Calculated properties

Crystal  Symmetry  Case  Functional  Remark  Result  lab value
Ca2SrF6  Immm, No. 71  (110)-oriented surface, 13.0 Å thick film  PBE+D3(BJ)  doubtful: it includes the strain energy of another functional's geometry  surface energy 0.52 J/m2  -
CrCoCu  Imm2  (110) surface, 10.1 Å film  DFT (PBEsol)  doubtful  work function 5.17 eV  -
alpha-tin  Fd-3m, No. 227  As_Sn center, sublattice concentration 1/32  DFT (r2SCAN)  doubtful  substitution energy 0.36 eV  -
zircon-type scandium arsenate  -  -  DFT (PBEsol)  -  energy of formation -2.24 eV/atom  -
MoSiC2  P3m1, No. 156  (11-20)-oriented surface, 4.7 Å thick film  DFT (PBE)  -  surface energy 1.88 J/m2  -
Cd3Ga2O6  Cm  neutral Cu interstitial, 33-atom cell  DFT (LDA)  -  computed gap between filled and empty levels 0.000 eV  -
tetragonal Nb4N3  -  O_N center (site 1 of 2), sublattice concentration 1/15  DFT (PBE)  -  lattice constant a 4.405 Å; lattice constant c 8.650 Å; mean distance from the doped site to its 6 nearest neighbours 2.269 Å; change in volume per atom 0.201 %  -
α-quartz germania  -  -  BLYP  doubtful: it includes the strain energy of another functional's geometry  energy of formation -1.54 eV/atom  formation enthalpy -131.7 kcal/mol (quartz type)
GaAl3Zr4Hf8  Fmm2, No. 42  -  DFT (LDA)  -  density of states within about 0.4 eV of the Fermi level 0.908 states/eV per atom; energy of mixing from Hf2ZrAl and Hf2ZrGa in the Pmm2 structure 0.392 meV/atom  -
α-cristobalite silica  P41212, No. 92  (001)-oriented surface, 8.8 Å thick film  HSE06@PBE  -  electron affinity 4.14 eV  SiO2 (amorphous): electron affinity 0.9 eV (298 K)
RbAu  Pm-3m  (110) surface, 14.8 Å film  vdW-DF-C09  -  electron affinity 2.61 eV  -
WGe2  I4/mmm  (100) surface, 8.3 Å film  DFT (PBE)  -  work function 4.70 eV  -